Simulation summary

Calculations on a (001) film of RbTiSe2 (about 8 Å thick (on the ordered crystal's own axes)) with GGA-PBEsol yield a conduction band minimum below the vacuum level of 3.68 eV.
Calculations on a (100) thin film of Ca2Cu2Ga (t ≈ 8 Å, outermost Ca atoms replaced with Ba) with r²SCAN yield a work function of 2.12 eV.
With r2SCAN+SOC, we obtain for the Ge_Mo defect in WC-type molybdenum monocarbide (sublattice concentration 1/18) a substitutional energy of 5.25 eV.
Calculations on the Vac_La^0 defect (next to 4 S, 1 Se and 4 Te) in a sheet of ordered LaSe0.5S0.5Te2 (periodic cell with 32 atoms) with HSE06 yield a density of states N(E) averaged over approximately EF ± 0.4 eV of 0.283 states/eV per atom.